Simulation summary

Calculations on the (10-10) surface of RuIr in P-3m1 (4.7 Å film) with DFT (PBEsol) yield a density of states within about 0.2 eV of the Fermi level of 1.084 states/eV per atom. Calculations on Ga$_2$Sr$_2$BaSi$_2$ in Immm with HSE12s yield a density of states within about 0.2 eV of the Fermi level of 0.256 states/eV per atom. Calculations on the (11$\bar{2}$0) face of GaPtCa in P$\bar{6}$m2 (film thickness 6.4 Å) with HISS yield a density of states within about 0.2 eV of the Fermi level of 0.446 states/eV per atom. With MGGAC, we obtain for Co$_2$RhIr in I$\bar{4}$m2 a density of states within about 0.2 eV of the Fermi level of 1.023 states/eV per atom, a mean Fermi velocity of 2.832 10⁵ m/s, a spin polarisation near the Fermi level of -7.41 % and a largest spin moment on one atom of 2.131 μB. With DFT (PBEsol), we obtain for the (010) face of MoV$_3$ in Cmcm (film thickness 12.6 Å) a density of states within about 0.2 eV of the Fermi level of 1.392 states/eV per atom. Calculations on a two-dimensional (2D) nanosheet of In$_3$Se$_4$ in R$\bar{3}$m (thickness 1 layer) with r²SCAN-L yield a density of states within about 0.2 eV of the Fermi level of 0.172 states/eV per atom. With DFT (PBEsol), we obtain for NiAu2 in I4/mmm a density of states within about 0.2 eV of the Fermi level of 0.905 states/eV per atom, a mean Fermi velocity of 3.447 10⁵ m/s, a shear modulus (Hill average) of 36.83 GPa, a Young's modulus (Hill average) of 103.7 GPa, an elastic constant C11 of 219.1 GPa and an elastic constant C12 of 169.7 GPa. With BEEF-vdW, we obtain for Sn$_2$Cu in Fm$\bar{3}$m (remark: doubtful) a density of states within about 0.2 eV of the Fermi level of 0.504 states/eV per atom and a mean Fermi velocity of 10.78 10⁵ m/s. With MS-PBEl, we obtain for the (11-20) surface of Ni2In2Bi in P3m1 (8.8 Å film) a density of states within about 0.2 eV of the Fermi level of 0.486 states/eV per atom. Calculations on a (001) film of Sr3AgIn (about 11 Å thick ({110} on the underlying tetragonal axes), with Tl for the outermost In) with hybrid DFT (HSE06) (remark: doubtful) yield a density of states within about 0.2 eV of the Fermi level of 0.754 states/eV per atom. Calculations on the (110) face of Ga$_2$Co$_3$V in P4/mmm (film thickness 3.8 Å) with DFT (PBEsol) yield a density of states within about 0.2 eV of the Fermi level of 1.224 states/eV per atom, a spin polarisation near the Fermi level of -31.86 % and a largest spin moment on one atom of 1.277 μB. Calculations on the (100) face of Mo$_{13}$V$_2$ in P$\bar{1}$ (film thickness 10.2 Å) with DFT (PBEsol) yield a density of states within about 0.2 eV of the Fermi level of 0.747 states/eV per atom. With r²SCAN+rVV10, we obtain for a two-dimensional (2D) nanosheet of W$_2$STe$_3$ in Pm (2-layer stack) a density of states within about 0.2 eV of the Fermi level of 0.155 states/eV per atom. Calculations on AuRhZr in I4mm with r²SCAN+SOC yield a density of states within about 0.2 eV of the Fermi level of 0.576 states/eV per atom and a mean Fermi velocity of 3.033 10⁵ m/s. With DFT (r2SCAN), we obtain for a thin (10$\bar{1}$0)-oriented layer of Sn$_2$Hf$_6$Ge (thickness t ≈ 13 Å (ordered-cell indices), In substitution at the outermost Sn sites) a density of states within about 0.2 eV of the Fermi level of 0.902 states/eV per atom. Calculations on GaAu$_2$BaGe in P4/nmm with r²SCAN+SOC yield a density of states within about 0.2 eV of the Fermi level of 0.425 states/eV per atom.